Computed values

non-crystalline In–Ga–Zn oxide with [In]:[Ga]:[Zn] = 3:1:1, Zn atom (neighbours O at 2.04, 2.08, 2.11 and 2.13 Å; H at 1.67 Å; nearest metal Zn at 2.92 Å; 1.67 Å from the defect) at interstitial H (charge -1; as H on metal; nearest metals Zn at 1.7 Å, In at 1.9 Å, In at 3.0 Å, In at 3.3 Å and Ga at 3.4 Å) / r²SCAN (remark: not checked against measurements; a learned potential made the glass; usually not the lowest form at this charge; without the cell's charged background, about 0.2 eV higher per unit of positive charge; with the core hole its sign may differ) / initial-state Zn 1s core-level shift (CLS) from the mean Zn binding energy in the defect-free film: 0.61 eV / change in the atom's initial-state Zn 1s binding energy on introducing the defect: 0.41 eV
surface reaction CHNH2_ads → NH2_ads + CH_ads on NbSi2(10-12), Si termination / harmonic transition-state theory on optB88-vdW//rev-vdW-DF2 (remark: the same calculation in rev-vdW-DF2 missed its lab check on barriers) / 300 °C reverse rate constant per site at unit coverages, log10(k/s⁻¹): -6.9
Ir(NH2) + Cl⁺ + 2e⁻ channel in the electron ionization of gas-phase IrCl(NH2) / B2GP-PLYP-D3(BJ)//ωB97X-D3(BJ) (remark: not checked against measurements; a ground state's spin is unsure; spin-contaminated) / reaction threshold energy from thermochemistry at 0 K: 16.66 eV
gas-phase ligand exchange Pt(MeCp)(CH3)3 + AlH3 → PtH(MeCp)(CH3)2 + AlH2(CH3) / ωB97X-D3(BJ) / interatomic distance R(Pt-H) of the newly created bond in the first product: 1.54 Å / Mayer bond order of the new Pt-H bond in the first product: 0.87 / Hirshfeld partial charge on the Pt atom of the first product: 0.41 e / length of the new aluminum–carbon bond in the second reaction product: 1.95 Å / Mayer bond order (MBO) of the newly formed Al–C bond in the second product: 1.07 / Hirshfeld atomic charge of Al in the second reaction product: 0.52 e